compound  case  functional  remark  result
GaAlAs2 (P-4m2) with C on 3.12% of the As sites (6.8×10²⁰ cm⁻³)  ordered alloy, periodic array of neutral dopants, at the undoped r2SCAN lattice, no spin-orbit coupling  DFT (r2SCAN)  the same calculation in HSE06 missed its lab check  optical effective mass along c (undoped host with as many holes in rigid bands) 0.482 m_e; optical effective mass perpendicular to c (undoped host with as many holes in rigid bands) 0.485 m_e
ZnO (P63mc) with Ta on 1.39% of the Zn sites (5.9×10²⁰ cm⁻³)  periodic array of neutral dopants, at the undoped r2SCAN lattice, site symmetry 3m, no spin-orbit coupling  DFT (r2SCAN)  the same calculation in HSE06 missed its lab check; another form is close in energy, and other methods may prefer it  optical effective mass along c (undoped host with as many electrons in rigid bands) 0.385 m_e; optical effective mass perpendicular to c (undoped host with as many electrons in rigid bands) 0.401 m_e
Zn$_2$SnO$_4$ (P$_{4122}$), with 6.25% of Zn replaced by Ce (1.5 × 10^21 cm^-3)  neutral dopant in a periodic supercell, site coordinated by 4 O, undoped r2SCAN lattice parameters, site symmetry 2, without SOC  HSE06 on r2SCAN geometries  this method missed its lab check  optical effective mass along c (undoped host with as many electrons in rigid bands) 0.449 m_e; optical effective mass perpendicular to c (undoped host with as many electrons in rigid bands) 0.457 m_e
rutile-phase GeO$_2$ (space group P42/mnm) with 4.17% of the Ge atoms replaced by Sb (1.5×10²¹ cm⁻³)  periodically doped with neutral impurities, r2SCAN cell parameters from before doping, excluding SOC  DFT (r2SCAN)  the same calculation in HSE06 missed its lab check  optical effective mass along c (undoped host with as many electrons in rigid bands) 0.430 m_e; optical effective mass perpendicular to c (undoped host with as many electrons in rigid bands) 0.530 m_e
InN (space group P6_3mc) doped with 8.9×10²⁰ cm⁻³ of Ge replacing 2.78% of the In atoms  periodically doped with neutral impurities, r2SCAN cell parameters from before doping, excluding SOC  HSE06 on r2SCAN geometries  this method missed its lab check  optical effective mass along c (undoped host with as many electrons in rigid bands) 0.361 m_e; optical effective mass perpendicular to c (undoped host with as many electrons in rigid bands) 0.396 m_e
Zn$_2$SnO$_4$ (P$_{4122}$), with 6.25% of Zn replaced by Ti (1.5 × 10^21 cm^-3)  neutral dopant in a periodic supercell, site coordinated by 6 O, undoped r2SCAN lattice parameters, site symmetry 2, without SOC  HSE06 on r2SCAN geometries  this method missed its lab check  optical effective mass along c (undoped host with as many electrons in rigid bands) 0.449 m_e; optical effective mass perpendicular to c (undoped host with as many electrons in rigid bands) 0.457 m_e
Te-doped GaAlAs$_2$ (P-4m2, 1.56% of As sites substituted, 3.4×10²⁰ cm⁻³)  atomically ordered alloy, neutral dopants on a regular lattice, r2SCAN cell of the dopant-free crystal, SOC off  TASK on r2SCAN geometries  the same calculation in HSE06 missed its lab check  optical effective mass along c (undoped host with as many electrons in rigid bands) 0.320 m_e; optical effective mass perpendicular to c (undoped host with as many electrons in rigid bands) 0.265 m_e